First-principles data

- SrBa4Se4S in Immm: HSE06 calculated minimum direct band gap 3.031 eV
- In₃TiSn₂O₆ in C2/m, monoclinic, ordered, space group C2/m, 67% unlike pairs: r²SCAN (remark: doubtful) degree of spin polarisation around EF -8.03 %